Relaxed structures from a DFT study of the etch step (*Ge)2(*GeH)GeBr + H2O(g) → (*Ge)2GeBr(OH) + *GeH2 (H2O breaking the Ge-Ge dimer bond) on Ge(100)-(2×1), with one H on each dimer atom

They can include metastable forms, forms that only their symmetry keeps from distorting, and reference structures, such as a clean host or a free molecule. Many lattices were held, and may come from another functional. Learned potentials proposed many of the starting structures, and made any amorphous part.

A slab (1 Br, 56 Ge, 25 H and 1 O atoms), relaxed in r2SCAN+rVV10 with the first 32 atoms held:
83
Lattice="11.3135 0 0 0 11.3135 0 0 0 27.5" pbc="T T F"
H 3.677 0.849 6.007
H 9.331 0.846 6
H 4.808 1.98 6.007
H 10.467 1.982 6
H 0.846 3.674 6
H 6.505 3.677 6.007
H 1.982 4.811 6
H 7.637 4.808 6.007
H 3.674 6.503 6
H 9.334 6.505 6.007
H 4.811 7.639 6
H 10.465 7.637 6.007
H 0.849 9.334 6.007
H 6.503 9.331 6
H 1.98 10.465 6.007
H 7.639 10.467 6
Ge 2.828 0 6.937
Ge 8.485 0 6.937
Ge 0 2.828 6.937
Ge 5.657 2.828 6.937
Ge 2.828 5.657 6.937
Ge 8.485 5.657 6.937
Ge 0 8.485 6.937
Ge 5.657 8.485 6.937
Ge 1.414 1.414 8.352
Ge 7.071 1.414 8.352
Ge 4.243 4.243 8.352
Ge 9.899 4.243 8.352
Ge 1.414 7.071 8.352
Ge 7.071 7.071 8.352
Ge 4.243 9.899 8.352
Ge 9.899 9.899 8.352
Ge 11.289 0.023 9.764
Ge 2.811 2.848 9.766
Ge 8.509 2.802 9.765
Ge 0.027 5.631 9.76
Ge 5.635 5.675 9.761
Ge 2.847 8.464 9.765
Ge 8.463 8.507 9.762
Ge 5.68 11.293 9.763
Ge 4.243 1.411 11.101
Ge 7.066 4.234 11.095
Ge 9.907 7.072 11.084
Ge 1.41 9.9 11.096
Ge 9.899 1.413 11.272
Ge 1.413 4.235 11.262
Ge 4.241 7.062 11.261
Ge 7.074 9.904 11.262
Ge 8.497 5.649 12.443
Ge 5.657 2.823 12.48
Ge 0 8.482 12.463
Ge 2.826 11.31 12.464
Ge 8.485 0 12.739
Ge 0.007 2.822 12.733
Ge 2.82 5.654 12.73
Ge 5.648 8.496 12.708
Ge 1.505 1.333 14.03
Ge 4.284 4.137 14.04
Ge 9.829 4.327 14.02
Ge 7.174 7.023 13.976
Ge 1.331 7.152 14.029
Ge 9.985 9.817 14.025
Ge 4.164 9.983 14.02
Ge 6.981 1.481 14.053
Ge 6.21 5.132 15.189
Ge 5.123 0.509 15.321
Ge 3.358 2.272 15.333
Ge 7.974 3.351 15.285
Ge 10.782 6.186 15.295
Ge 9.017 7.957 15.29
Ge 2.307 9.012 15.286
Ge 0.538 10.78 15.286
H 5.5 0.056 16.745
H 11.145 5.799 16.747
H 8.604 8.336 16.73
H 2.687 8.628 16.734
H 0.156 11.157 16.737
H 2.929 2.666 16.76
H 8.345 3.058 16.752
Br 5.668 5.93 17.363
O 5.6 2.598 17.736
H 5.474 3.55 17.871
H 6.506 2.441 18.021

A slab (1 Br, 56 Ge, 25 H and 1 O atoms), relaxed in r2SCAN+rVV10 with the first 32 atoms held:
83
Lattice="11.3135 0 0 0 11.3135 0 0 0 27.5" pbc="T T F"
H 3.677 0.849 6.007
H 9.331 0.846 6
H 4.808 1.98 6.007
H 10.467 1.982 6
H 0.846 3.674 6
H 6.505 3.677 6.007
H 1.982 4.811 6
H 7.637 4.808 6.007
H 3.674 6.503 6
H 9.334 6.505 6.007
H 4.811 7.639 6
H 10.465 7.637 6.007
H 0.849 9.334 6.007
H 6.503 9.331 6
H 1.98 10.465 6.007
H 7.639 10.467 6
Ge 2.828 0 6.937
Ge 8.485 0 6.937
Ge 0 2.828 6.937
Ge 5.657 2.828 6.937
Ge 2.828 5.657 6.937
Ge 8.485 5.657 6.937
Ge 0 8.485 6.937
Ge 5.657 8.485 6.937
Ge 1.414 1.414 8.352
Ge 7.071 1.414 8.352
Ge 4.243 4.243 8.352
Ge 9.899 4.243 8.352
Ge 1.414 7.071 8.352
Ge 7.071 7.071 8.352
Ge 4.243 9.899 8.352
Ge 9.899 9.899 8.352
Ge 11.287 0.024 9.763
Ge 8.506 2.805 9.765
Ge 2.809 2.851 9.767
Ge 0.025 5.633 9.759
Ge 5.633 5.677 9.763
Ge 2.848 8.463 9.764
Ge 8.461 8.511 9.763
Ge 5.678 11.296 9.761
Ge 4.245 1.415 11.101
Ge 7.066 4.239 11.096
Ge 9.903 7.072 11.084
Ge 1.411 9.902 11.091
Ge 9.897 1.415 11.269
Ge 1.413 4.243 11.264
Ge 4.242 7.067 11.262
Ge 7.07 9.908 11.261
Ge 8.494 5.652 12.446
Ge 2.825 -0.001 12.457
Ge 5.665 2.822 12.483
Ge 0.001 8.482 12.458
Ge 8.481 0.003 12.738
Ge 0.002 2.829 12.728
Ge 2.822 5.659 12.732
Ge 5.647 8.497 12.711
Ge 1.496 1.333 14.02
Ge 4.291 4.14 14.036
Ge 9.82 4.325 14.017
Ge 7.168 7.019 13.982
Ge 1.33 7.155 14.028
Ge 9.981 9.814 14.018
Ge 4.16 9.984 14.015
Ge 6.992 1.489 14.062
Ge 6.21 5.127 15.2
Ge 5.124 0.509 15.311
Ge 3.354 2.271 15.315
Ge 7.983 3.351 15.308
Ge 10.78 6.186 15.287
Ge 9.015 7.956 15.286
Ge 2.303 9.017 15.284
Ge 0.53 10.782 15.279
H 5.479 0.043 16.738
H 2.931 2.662 16.749
H 11.153 5.8 16.738
H 8.609 8.336 16.727
H 2.687 8.643 16.734
H 0.147 11.164 16.728
H 8.369 3.051 16.761
Br 5.626 5.898 17.376
O 5.815 2.572 17.718
H 5.7 3.514 17.918
H 5.211 2.116 18.311

A slab (1 Br, 56 Ge, 25 H and 1 O atoms), relaxed in r2SCAN+rVV10 with the first 32 atoms held:
83
Lattice="11.3135 0 0 0 11.3135 0 0 0 27.5" pbc="T T F"
H 3.677 0.849 6.007
H 9.331 0.846 6
H 4.808 1.98 6.007
H 10.467 1.982 6
H 0.846 3.674 6
H 6.505 3.677 6.007
H 1.982 4.811 6
H 7.637 4.808 6.007
H 3.674 6.503 6
H 9.334 6.505 6.007
H 4.811 7.639 6
H 10.465 7.637 6.007
H 0.849 9.334 6.007
H 6.503 9.331 6
H 1.98 10.465 6.007
H 7.639 10.467 6
Ge 2.828 0 6.937
Ge 8.485 0 6.937
Ge 0 2.828 6.937
Ge 5.657 2.828 6.937
Ge 2.828 5.657 6.937
Ge 8.485 5.657 6.937
Ge 0 8.485 6.937
Ge 5.657 8.485 6.937
Ge 1.414 1.414 8.352
Ge 7.071 1.414 8.352
Ge 4.243 4.243 8.352
Ge 9.899 4.243 8.352
Ge 1.414 7.071 8.352
Ge 7.071 7.071 8.352
Ge 4.243 9.899 8.352
Ge 9.899 9.899 8.352
Ge 11.289 0.023 9.763
Ge 8.506 2.805 9.765
Ge 2.81 2.851 9.766
Ge 0.025 5.634 9.759
Ge 5.633 5.677 9.763
Ge 2.848 8.462 9.764
Ge 8.461 8.511 9.762
Ge 5.678 11.296 9.761
Ge 4.246 1.416 11.101
Ge 7.067 4.239 11.096
Ge 9.905 7.074 11.082
Ge 1.412 9.9 11.091
Ge 9.898 1.415 11.268
Ge 1.413 4.242 11.262
Ge 4.242 7.067 11.261
Ge 7.07 9.907 11.259
Ge 8.499 5.65 12.443
Ge 5.663 2.824 12.483
Ge 0 8.484 12.459
Ge 2.827 11.311 12.457
Ge 8.482 0.002 12.737
Ge 0.005 2.825 12.727
Ge 2.823 5.656 12.73
Ge 5.647 8.497 12.709
Ge 1.501 1.332 14.019
Ge 4.288 4.137 14.039
Ge 9.823 4.323 14.017
Ge 7.172 7.021 13.975
Ge 1.332 7.153 14.025
Ge 9.982 9.817 14.021
Ge 4.163 9.983 14.015
Ge 6.985 1.484 14.059
Ge 6.207 5.134 15.195
Ge 5.118 0.51 15.314
Ge 3.349 2.27 15.324
Ge 7.975 3.352 15.298
Ge 10.781 6.187 15.285
Ge 9.015 7.956 15.285
Ge 2.305 9.014 15.282
Ge 0.535 10.781 15.278
H 5.489 0.041 16.734
H 11.154 5.804 16.737
H 8.607 8.332 16.727
H 2.684 8.638 16.732
H 0.155 11.161 16.729
H 2.923 2.663 16.751
H 8.371 3.05 16.754
Br 5.633 5.932 17.364
O 5.629 2.601 17.686
H 5.58 3.55 17.874
H 6.391 2.294 18.188

A slab (1 Br, 56 Ge, 25 H and 1 O atoms), relaxed in r2SCAN+rVV10 with the first 32 atoms held:
83
Lattice="11.3135 0 0 0 11.3135 0 0 0 27.5" pbc="T T F"
H 3.677 0.849 6.007
H 9.331 0.846 6
H 4.808 1.98 6.007
H 10.467 1.982 6
H 0.846 3.674 6
H 6.505 3.677 6.007
H 1.982 4.811 6
H 7.637 4.808 6.007
H 3.674 6.503 6
H 9.334 6.505 6.007
H 4.811 7.639 6
H 10.465 7.637 6.007
H 0.849 9.334 6.007
H 6.503 9.331 6
H 1.98 10.465 6.007
H 7.639 10.467 6
Ge 2.828 0 6.937
Ge 8.485 0 6.937
Ge 0 2.828 6.937
Ge 5.657 2.828 6.937
Ge 2.828 5.657 6.937
Ge 8.485 5.657 6.937
Ge 0 8.485 6.937
Ge 5.657 8.485 6.937
Ge 1.414 1.414 8.352
Ge 7.071 1.414 8.352
Ge 4.243 4.243 8.352
Ge 9.899 4.243 8.352
Ge 1.414 7.071 8.352
Ge 7.071 7.071 8.352
Ge 4.243 9.899 8.352
Ge 9.899 9.899 8.352
Ge 11.288 0.026 9.764
Ge 2.835 2.841 9.766
Ge 8.512 2.801 9.765
Ge 0.007 5.64 9.755
Ge 5.63 5.684 9.765
Ge 2.846 8.468 9.763
Ge 8.471 8.48 9.767
Ge 5.674 11.306 9.757
Ge 4.282 1.434 11.142
Ge 7.07 4.244 11.088
Ge 9.882 7.034 11.138
Ge 1.413 9.904 11.094
Ge 1.418 4.246 11.204
Ge 7.065 9.894 11.209
Ge 9.899 1.414 11.274
Ge 4.239 7.079 11.265
Ge 2.835 0.006 12.462
Ge 5.714 2.868 12.536
Ge 8.449 5.604 12.53
Ge 11.309 8.481 12.459
Ge 0.032 2.867 12.682
Ge 2.779 5.668 12.686
Ge 5.648 8.533 12.696
Ge 8.445 11.284 12.685
Ge 1.49 1.353 13.992
Ge 4.219 4.16 13.993
Ge 7.155 7.082 13.999
Ge 1.327 7.165 14.031
Ge 9.961 9.825 13.99
Ge 4.153 9.992 14.037
Ge 7.027 1.457 14.061
Ge 9.859 4.288 14.052
Ge 0.505 10.809 15.237
Ge 5.127 0.535 15.307
H 9.901 1.425 15.277
Ge 3.341 2.286 15.3
Ge 8.803 2.516 15.35
Ge 5.743 5.557 15.277
Ge 10.784 6.188 15.298
Ge 9.031 7.972 15.296
Ge 2.265 9.052 15.285
O 6.751 4.369 16.179
H 2.955 2.691 16.741
H 8.629 8.354 16.739
H 0.13 11.18 16.691
H 5.479 0.155 16.763
H 8.585 2.75 16.842
H 11.161 5.83 16.754
H 2.566 8.741 16.763
H 7.017 4.718 17.038
Br 4.691 6.736 17.014

A slab (1 Br, 56 Ge, 25 H and 1 O atoms), relaxed in r2SCAN+rVV10 with the first 32 atoms held:
83
Lattice="11.3135 0 0 0 11.3135 0 0 0 27.5" pbc="T T F"
H 3.677 0.849 6.007
H 9.331 0.846 6
H 4.808 1.98 6.007
H 10.467 1.982 6
H 0.846 3.674 6
H 6.505 3.677 6.007
H 1.982 4.811 6
H 7.637 4.808 6.007
H 3.674 6.503 6
H 9.334 6.505 6.007
H 4.811 7.639 6
H 10.465 7.637 6.007
H 0.849 9.334 6.007
H 6.503 9.331 6
H 1.98 10.465 6.007
H 7.639 10.467 6
Ge 2.828 0 6.937
Ge 8.485 0 6.937
Ge 0 2.828 6.937
Ge 5.657 2.828 6.937
Ge 2.828 5.657 6.937
Ge 8.485 5.657 6.937
Ge 0 8.485 6.937
Ge 5.657 8.485 6.937
Ge 1.414 1.414 8.352
Ge 7.071 1.414 8.352
Ge 4.243 4.243 8.352
Ge 9.899 4.243 8.352
Ge 1.414 7.071 8.352
Ge 7.071 7.071 8.352
Ge 4.243 9.899 8.352
Ge 9.899 9.899 8.352
Ge 11.29 0.024 9.763
Ge 2.833 2.844 9.765
Ge 8.512 2.801 9.764
Ge 0.01 5.642 9.757
Ge 5.627 5.687 9.765
Ge 2.847 8.466 9.767
Ge 8.468 8.482 9.765
Ge 5.671 11.305 9.758
Ge 4.275 1.434 11.136
Ge 7.071 4.245 11.084
Ge 9.882 7.04 11.134
Ge 1.412 9.903 11.097
Ge 1.435 4.261 11.211
Ge 7.052 9.881 11.213
Ge 9.9 1.413 11.268
Ge 4.239 7.078 11.274
Ge 2.834 0.006 12.463
Ge 5.701 2.873 12.521
Ge 8.447 5.613 12.52
Ge 11.305 8.482 12.463
Ge 0.045 2.867 12.664
Ge 2.799 5.67 12.72
Ge 5.646 8.516 12.722
Ge 8.446 11.271 12.666
Ge 1.491 1.365 13.986
Ge 7.004 1.434 14.015
Ge 4.264 4.162 14.032
Ge 9.884 4.308 14.016
Ge 7.156 7.05 14.027
Ge 1.325 7.176 14.045
Ge 9.948 9.823 13.989
Ge 4.14 9.988 14.048
Ge 0.475 10.839 15.219
Ge 5.12 0.531 15.307
Ge 3.341 2.288 15.304
Ge 8.765 2.549 15.282
Ge 10.786 6.191 15.308
Ge 9.027 7.971 15.305
Ge 2.224 9.09 15.29
Ge 5.746 5.575 15.385
H 9.841 1.469 15.477
H 7.222 4.102 16.491
H 2.952 2.675 16.747
H 8.384 2.93 16.726
O 6.565 4.764 16.745
Br 4.408 6.925 16.72
H 8.636 8.359 16.746
H 0.1 11.215 16.671
H 5.505 0.161 16.756
H 11.156 5.806 16.757
H 2.454 8.857 16.794

A slab (1 Br, 56 Ge, 25 H and 1 O atoms), relaxed in r2SCAN+rVV10 with the first 32 atoms held:
83
Lattice="11.3135 0 0 0 11.3135 0 0 0 27.5" pbc="T T F"
H 3.677 0.848 6.007
H 9.331 0.846 6
H 4.808 1.98 6.007
H 10.467 1.982 6
H 0.846 3.674 6
H 6.505 3.677 6.007
H 1.982 4.811 6
H 7.637 4.808 6.007
H 3.674 6.503 6
H 9.334 6.505 6.007
H 4.811 7.639 6
H 10.465 7.637 6.007
H 0.848 9.334 6.007
H 6.503 9.331 6
H 1.98 10.465 6.007
H 7.639 10.467 6
Ge 2.828 0 6.937
Ge 8.485 0 6.937
Ge 0 2.828 6.937
Ge 5.657 2.828 6.937
Ge 2.828 5.657 6.937
Ge 8.485 5.657 6.937
Ge 0 8.485 6.937
Ge 5.657 8.485 6.937
Ge 1.414 1.414 8.352
Ge 7.071 1.414 8.352
Ge 4.243 4.243 8.352
Ge 9.899 4.243 8.352
Ge 1.414 7.071 8.352
Ge 7.071 7.071 8.352
Ge 4.243 9.899 8.352
Ge 9.899 9.899 8.352
Ge 11.289 0.024 9.767
Ge 2.832 2.844 9.767
Ge 8.514 2.8 9.768
Ge 0.007 5.64 9.758
Ge 5.632 5.683 9.766
Ge 2.848 8.465 9.765
Ge 8.472 8.479 9.768
Ge 5.672 11.308 9.756
Ge 4.279 1.435 11.141
Ge 7.072 4.244 11.093
Ge 9.88 7.033 11.144
Ge 1.412 9.9 11.098
Ge 1.42 4.25 11.211
Ge 7.067 9.898 11.205
Ge 9.903 1.414 11.278
Ge 4.238 7.075 11.267
Ge 2.834 0.007 12.464
Ge 5.712 2.866 12.535
Ge 8.449 5.601 12.541
Ge 11.308 8.479 12.466
Ge 0.03 2.871 12.69
Ge 2.782 5.667 12.7
Ge 5.647 8.538 12.688
Ge 8.449 11.283 12.687
Ge 1.488 1.351 13.996
Ge 4.232 4.159 14.004
Ge 7.154 7.096 13.995
Ge 1.322 7.161 14.042
Ge 9.963 9.824 13.997
Ge 4.153 9.99 14.037
Ge 7.026 1.456 14.057
Ge 9.858 4.288 14.068
Ge 0.506 10.808 15.244
Ge 5.128 0.531 15.306
H 9.884 1.415 15.293
Ge 3.341 2.284 15.302
Ge 5.757 5.573 15.28
Ge 10.78 6.188 15.315
Ge 9.027 7.974 15.303
Ge 2.265 9.05 15.286
Ge 8.794 2.515 15.36
O 6.943 4.569 16.188
H 2.959 2.689 16.744
H 8.616 8.364 16.741
H 0.135 11.18 16.699
H 5.487 0.151 16.762
H 11.16 5.831 16.77
H 2.574 8.75 16.765
H 8.555 2.737 16.851
H 6.588 4.294 17.042
Br 4.576 6.624 17.017
